CaPtSi in Pnma, No. 62 by r²SCAN -> ωp 4.21 eV, √⟨v_F²⟩ 5.33 ×10⁵ m/s, product of resistivity and mean free path 16.2 ×10⁻¹⁶ Ω m², lowest free-carrier plasma energy 3.50 eV, ωp,max 5.04 eV, ρ × λ (best axis) 12.1 ×10⁻¹⁶ Ω m²
ScAl₈ in I4/mmm, No. 139 by r²SCAN -> average QTAIM atomic volume of Sc 11.7 Å³, average QTAIM atomic volume of Al 17.4 Å³